We ran r2SCAN+rVV10 on a short-circuited RuO2(101)/AlN(0001)/RuO2(101) capacitor with a wurtzite film and O-terminated electrodes (8 cation planes thick, rutile RuO2 strained to fit the film, single domain, polarized from bottom to top, with one N vacancy in the outermost layer at the top interface, one per 50 Å², neutral cell, planes counted from the interface that the polarization points away from) (remark: not checked against measurements; an electrode reconstructed) and found that its PDOS of cation plane 1 at the Fermi level is 0.0089 per eV per cation, its PDOS of cation plane 2 at the Fermi level is 0.00079 per eV per cation, its PDOS of cation plane 3 at the Fermi level is 9e-05 per eV per cation, its PDOS of cation plane 4 at the Fermi level is 1.7e-05 per eV per cation, its PDOS of cation plane 5 at the Fermi level is 3.9e-05 per eV per cation and its PDOS of cation plane 6 at the Fermi level is 0.00041 per eV per cation.
When (0001)-oriented wurtzite Al0.75Y0.25N between shorted (110)-oriented tungsten electrodes (8 cation planes thick, ordered alloy with zigzag chains of the rarer cation, bcc W strained to fit the film, single domain, planes counted from the interface that the polarization points away from) is calculated with r2SCAN+rVV10 (remark: not checked against measurements; the electrode is strained by up to 5.4%; an interface reacted), the PDOS of cation plane 1 at the Fermi level is 0.044 per eV per cation, the PDOS of cation plane 2 at the Fermi level is 0.0028 per eV per cation, the PDOS of cation plane 3 at the Fermi level is 0.00048 per eV per cation, the PDOS of cation plane 4 at the Fermi level is 7.3e-05 per eV per cation, the PDOS of cation plane 5 at the Fermi level is 0.00013 per eV per cation and the PDOS of cation plane 6 at the Fermi level is 0.0014 per eV per cation.
When a shorted capacitor of wurtzite Al0.67Sc0.33N (0001) on Mo(110) and under Ru(0001) (8 cation planes thick, ordered alloy with zigzag chains of the rarer cation, bcc Mo and hcp Ru strained to fit the film, abrupt single-domain model, polarized away from the top interface, planes counted from the interface that the polarization points away from) is calculated with r2SCAN+rVV10 (remark: not checked against measurements), the PDOS of cation plane 1 at the Fermi level is 0.027 per eV per cation, the PDOS of cation plane 2 at the Fermi level is 0.0027 per eV per cation, the PDOS of cation plane 3 at the Fermi level is 0.00039 per eV per cation, the PDOS of cation plane 4 at the Fermi level is 8.9e-05 per eV per cation, the PDOS of cation plane 5 at the Fermi level is 0.00028 per eV per cation and the PDOS of cation plane 6 at the Fermi level is 0.0014 per eV per cation.
We ran r2SCAN+rVV10 on a short-circuited TiN(111)/Al0.67Sc0.33N(0001)/TiN(111) capacitor with a wurtzite film and Ti-terminated electrodes (8 cation planes thick, ordered alloy with zigzag chains of the rarer cation, rock-salt TiN strained to fit the film, abrupt single-domain model, polarized from bottom to top, with one added N atom in the bottom electrode, one per 55 Å², neutral cell, planes counted from the interface that the polarization points away from) (remark: not checked against measurements; the electrode is strained by up to 5.6%; an electrode reconstructed; the added atom left the layer that it was put in) and found that its PDOS of cation plane 1 at the Fermi level is 0.061 per eV per cation, its PDOS of cation plane 2 at the Fermi level is 0.0068 per eV per cation, its PDOS of cation plane 3 at the Fermi level is 0.00075 per eV per cation, its PDOS of cation plane 4 at the Fermi level is 0.00011 per eV per cation, its PDOS of cation plane 5 at the Fermi level is 0.00021 per eV per cation and its PDOS of cation plane 6 at the Fermi level is 0.0010 per eV per cation.
When a shorted BaTiO3-based FeCAP (P4mm phase, (001) orientation) with V(001) electrodes (17 cation planes thick, ending in BaO, bcc V strained to fit the film, started as one domain, polarity named as it started, planes counted from the interface that the polarization points away from) is calculated with r2SCAN+rVV10 (remark: not checked against measurements; the electrode is strained by up to 5.9%; the film split into two opposed domains, so its polarization and field are only means), the PDOS of cation plane 1 at the Fermi level is 0.033 per eV per cation, the PDOS of cation plane 2 at the Fermi level is 0.57 per eV per cation, the PDOS of cation plane 3 at the Fermi level is 0.0070 per eV per cation, the PDOS of cation plane 4 at the Fermi level is 0.58 per eV per cation, the PDOS of cation plane 5 at the Fermi level is 0.0076 per eV per cation and the PDOS of cation plane 6 at the Fermi level is 0.63 per eV per cation.
When a shorted capacitor of polar (Pca21) Hf0.5Zr0.5O2 (001) between RuAl(110) electrodes (8 cation planes thick, ordered alloy, CsCl-type RuAl strained to fit the film, abrupt single-domain model, polarization counted from cubic fluorite, with 1/2 H added for each outermost cation at its top interface, polarized away from the top interface, planes counted from the interface that the polarization points away from) is calculated with r2SCAN+rVV10 (remark: not checked against measurements), the PDOS of cation plane 1 at the Fermi level is 0.042 per eV per cation, the PDOS of cation plane 2 at the Fermi level is 0.0022 per eV per cation, the PDOS of cation plane 3 at the Fermi level is 0.00016 per eV per cation, the PDOS of cation plane 4 at the Fermi level is 1.5e-05 per eV per cation, the PDOS of cation plane 5 at the Fermi level is 4.7e-05 per eV per cation and the PDOS of cation plane 6 at the Fermi level is 0.00053 per eV per cation.
When a short-circuited TiN(111)/Hf0.5Zr0.5O2(001)/TiN(111) capacitor with a polar Pca2_1 film and Ti-terminated electrodes (8 cation planes thick, ordered alloy, rock-salt TiN strained to fit the film, abrupt single-domain model, polarization counted from cubic fluorite, with 1/2 O added and 1/2 H added for each outermost cation at its top interface, polarized toward the top interface, planes counted from the interface that the polarization points away from) is calculated with r2SCAN+rVV10 (remark: not checked against measurements), the PDOS of cation plane 1 at the Fermi level is 0.23 per eV per cation, the PDOS of cation plane 2 at the Fermi level is 0.012 per eV per cation, the PDOS of cation plane 3 at the Fermi level is 0.0015 per eV per cation, the PDOS of cation plane 4 at the Fermi level is 0.00016 per eV per cation, the PDOS of cation plane 5 at the Fermi level is 0.00021 per eV per cation and the PDOS of cation plane 6 at the Fermi level is 0.0027 per eV per cation.
We ran r2SCAN+rVV10 on (0001)-oriented wurtzite AlN between shorted (110)-oriented tungsten electrodes (8 cation planes thick, bcc W strained to fit the film, abrupt single-domain model, polarized from bottom to top, with one N vacancy in the outermost layer at the bottom interface, one per 42 Å², neutral cell, planes counted from the interface that the polarization points away from) (remark: not checked against measurements) and found that its PDOS of cation plane 1 at the Fermi level is 0.022 per eV per cation, its PDOS of cation plane 2 at the Fermi level is 0.0010 per eV per cation, its PDOS of cation plane 3 at the Fermi level is 0.00011 per eV per cation, its PDOS of cation plane 4 at the Fermi level is 1.4e-05 per eV per cation, its PDOS of cation plane 5 at the Fermi level is 4.5e-05 per eV per cation and its PDOS of cation plane 6 at the Fermi level is 0.00056 per eV per cation.
We ran r2SCAN+rVV10 on a shorted capacitor of tetragonal (P4mm) BaTiO3 (001) on SrO-ended SrRuO3(001) and under Ir(001) (17 cation planes thick, ending in TiO2, cubic perovskite SrRuO3 and fcc Ir strained to fit the film, abrupt single-domain model, polarized away from the top interface, reached by spontaneous reversal from the opposite polarity, planes counted from the interface that the polarization points away from) (remark: not checked against measurements) and found that its PDOS of cation plane 1 at the Fermi level is 0.16 per eV per cation, its PDOS of cation plane 2 at the Fermi level is 0.0053 per eV per cation, its PDOS of cation plane 3 at the Fermi level is 0.0089 per eV per cation, its PDOS of cation plane 4 at the Fermi level is 0.00016 per eV per cation, its PDOS of cation plane 5 at the Fermi level is 0.00057 per eV per cation and its PDOS of cation plane 6 at the Fermi level is 7.4e-06 per eV per cation.